Q: What does r2SCAN meta-GGA give for Ga2Y2Te (R-3m)?
A: The volume-normalised absorption cross-section of a small spherical particle in water over 400–700 nm is 14 μm²/μm³ and the volume-normalised absorption cross-section of a small spherical particle in water over 700–1350 nm is 4.7 μm²/μm³.

Task: estimate the r2SCAN meta-GGA result for Ti4NiIr (P4/mmm).
Answer: volume-normalised absorption cross-section of a small spherical particle in water over 400–700 nm 12 μm²/μm³ and volume-normalised absorption cross-section of a small spherical particle in water over 700–1350 nm 4.0 μm²/μm³